monoclinic zirconium(IV) oxide, niobium–silicon complex (Nb$_{Zr}$–Si$_{Zr}$), C1-symmetric defect with net charge +1 / r²SCAN / mean distance from Si to 3 O neighbours (for the defect's Si) 1.659 Å / net spin moment 0 μB
ferroelectric orthorhombic hafnium(IV) oxide, carbon at the oxygen position, 3-coordinate O site, mean O–Hf bond length 2.10 Å, spin-only moments 0 μB (charge 0) and 1 μB (charge -1), charge -1 in a higher-lying local minimum / r²SCAN (remark: a lower electronic state was found; from an extrapolated curve; such values missed their lab check) / relaxation energy (charge -1, from the geometry of charge 0) 3.26 eV